Computed values

Compound, Symmetry, System, Theory, Remark, Mean electron effective mass [electron masses], measured
SrKBr3, P4/mbm, -, RPBE+D3, -, 0.41, -
MnNaF3, Pm-3m, -, PBE+U, -, 0.55, -
ScGe2SbTe5, P3m1, -, r2SCAN+rVV10, -, 0.22, -
MoSeTe, P-6m2, -, optB88-vdW, -, 0.74, -
hexagonal La2O3, P-3m1, -, PBEsol, doubtful, 1.28, -
ordered Ga0.5Al0.5P, P3m1, +0.5% uniaxial strain parallel to [0001], GLLB-SC, -, 0.30, -
TiSi6C7, R3m, +0.75% uniaxial strain parallel to [0001], GFN1-xTB (tight binding), -, 1.72, -
NbNO, I4_1md, -, RPBE, -, 0.41, -
Ti2SrBaO6, I4mm, -, PBEsol, -, 0.57, -
TaScO4, I-4m2, "uniaxial strain ∥ [100]: +3%, transverse dimensions constant", r2SCAN, -, 0.53, -
MgPbLi2AsPO8, P3, -, PBEsol, -, 0.71, -
ordered Sn1.5Ge1.5N4, Pm, -0.75% biaxial strain parallel to (001), PBEsol, -, 0.17, -
ordered Ge2.5Si0.5N4, Pm, -, PBEsol, -, 0.29, -
montroydite (HgO), Pnma, strained +1.5% in shear between [001] and [100], PBEsol+D3(BJ), doubtful, 1.31, -
NbGaSr2N4, P4mm, -, PBEsol, doubtful, 0.32, -
GaB3N3P, Pmm2, under 2 GPa pressure, rev-vdW-DF2, doubtful, 0.56, -
AgSrSH, P4/nmm, -, BLYP, -, 0.27, -
zinc-blende AlSb, -, +1.5% biaxial strain parallel to (110), PBE, doubtful, 0.16, unstrained AlSb (F-43m): electron mass = 0.3 m_e (approximate)
YAlO3, Imma, -2% biaxial strain in the (001) plane, LDA, -, 0.77, -
GeTiO4, P-42_1m, -, PBEsol, -, 1.34, -
BiCuK2Br6, Fm-3m, -, RPBE, -, 0.30, -
InY2N3, C2/m, -, PBE, doubtful, 0.40, -
NiWO4, P2/c, "+1.5% uniaxial strain along [001], other dimensions held", PBEsol+U, -, 1.17, -
scotlandite (PbSO3), -, +1.5% biaxial strain parallel to (010), LAK, -, 0.66, -